Q: What does r²SCAN+U give for tetragonal Mg$_{30}$NiFeO$_{32}$ [P4/mmm]?
A: The calculated band gap is 2.74 eV.

Task: estimate the r²SCAN result for orthorhombic Ba$_{4}$Ag$_{3}$Au [Pmm2].
Answer: ρ × λ (worst axis) 35.3 ×10⁻¹⁶ Ω m²

Task: estimate the r²SCAN+U+rVV10 shifted to the HSE06 gap result for rhombohedral Cs$_{2}$LiMoCl$_{6}$ [R-3m].
Answer: RI at 589 nm (polarization ⊥ c) 1.87 and refractive index along the c axis at 589 nm 1.88

Q: What does r²SCAN give for monoclinic NaSr$_{2}$PuO$_{6}$ [P2$_{1}$/c]?
A: The Pu atomic magnetic moment μ(Pu) is 1.15 μB.

Q: What does r²SCAN give for orthorhombic Ca$_{3}$In$_{4}$Sn [Cmcm]?
A: The average Bader charge of Ca is 1.36 e, the average Bader charge of In is -0.65 e and the average Bader charge of Sn is -1.50 e.

Task: estimate the r²SCAN+rVV10 result for Ca6AlSb2 [P-62m].
Answer: bulk modulus K 37 GPa

Task: estimate the r²SCAN result for tetragonal Mn$_{3}$Ni$_{12}$Ag [P4/mmm].
Answer: N_3d(E$_{F}$) of Mn in states/(eV·Mn atom) 0.21, N_3d(E$_{F}$) of Ni in states/(eV·Ni atom) 0.61 and N_4d(E$_{F}$) of Ag in states/(eV·Ag atom) 0.18

Q: What does r²SCAN+U+rVV10 give for TiICl2 [P-1]?
A: The atomic volume is 29.4 Å^3/atom.

Task: estimate the r²SCAN result for the 193Ir Mössbauer effect in tetragonal Cr$_{3}$CoIr$_{4}$ [I4/mmm].
Answer: δ$_{IS}$ (Ir, rel. to Ir metal) 1.08 mm/s

Q: What does r²SCAN give for cubic CaAg$_{4}$In [F-43m]?
A: The stiffness coefficient c$_{11}$ is 102 GPa, the stiffness coefficient c$_{12}$ is 62.4 GPa and the stiffness coefficient c$_{44}$ is 33.6 GPa.

Task: estimate the r²SCAN result for Ba5Rh2 [C2/c].
Answer: atomic volume 39.1 Å^3/atom

Q: What does r²SCAN shifted to the HSE06 gap give for rhombohedral MoTeO$_{6}$ [R-3]?
A: The RI at 589 nm (polarization ⊥ c) is 2.61 and the refractive index along the c axis at 589 nm is 2.67.

Task: estimate the r²SCAN result for tetragonal Ti$_{3}$Pd$_{2}$Zn [P4mm].
Answer: Fermi-level density of states 0.66 per eV per atom

Q: What does r²SCAN+U give for trigonal CdSnVF$_{6}$ [P-31c]?
A: The ΔH$_{f}$ is -2.56 eV/atom.

Task: estimate the r²SCAN result for monoclinic Ca$_{5}$Al$_{2}$Si$_{3}$O$_{14}$ [C2/c].
Answer: stiffness coefficient c$_{44}$ 86.3 GPa, stiffness coefficient c$_{55}$ 85.6 GPa, stiffness coefficient c$_{66}$ 107 GPa, stiffness coefficient c$_{15}$ 16.9 GPa, stiffness coefficient c$_{25}$ -19.8 GPa and stiffness coefficient c$_{35}$ 1.1 GPa

Q: What does HSE give for monoclinic MnSn$_{3}$S$_{6}$ [P2$_{1}$/m]?
A: The calculated direct band gap is 1.27 eV and the calculated electronic band gap E$_{g}$ with SOC included is 1.21 eV.